Calculated properties

compound, symmetry, theory, magnetic moment per atom [Bohr magnetons per atom]
Sc3AsS3, Pm-3m, r²SCAN+rVV10, 0.0
Y4HfN5, I4/m, r2SCAN meta-GGA, 0.0
Cs2I4Pd, #123, r²SCAN+rVV10, 0.0
CuO3Si, #10, r²SCAN+U, 0.0
Mg3Ni20Si6, #225, r2SCAN meta-GGA, 0.0
BaOsO3, Pm-3m, GGA-PBEsol, 0.1
HfMgN6Sc4, #12, r2SCAN meta-GGA, 0.0
AlFeGaSe4, #16, r2SCAN meta-GGA, 0.0
La2Ni7Al3, P2/m, r2SCAN meta-GGA, 0.0
Cs4Se2SnTe2, #62, r2SCAN meta-GGA, 0.0
Sb2ZnZr5, #140, r²SCAN+rVV10, 0.0
O6STe, #4, r²SCAN+D4, 0.0
bixbyite O3Sc2, -, HSE06 hybrid DFT, 0.0
ordered In1.5Al0.5N2HCl, #11, HSE06+D3, 0.0
Nb4SbSi2Ti, #140, r2SCAN meta-GGA, 0.0
BaGa2Se4, #66, HSE06 hybrid DFT, 0.0
K2S3SbSe2V, #11, r²SCAN+rVV10, 0.0
La3Lu3MoSn2, #189, r2SCAN meta-GGA, 0.0
Co4Si4Ta3, #71, r2SCAN meta-GGA, 0.0
Mg4Be3ZnH16, Pm, HSEsol, 0.0
Bi2C4CsSe, #10, r²SCAN+rVV10, 0.0
BHf5N4, #87, r2SCAN meta-GGA, 0.0
HfNaPd6, #123, r2SCAN meta-GGA, 0.0
Rh2Pd2ZnIn3, Pn-3m, r²SCAN+rVV10, 0.0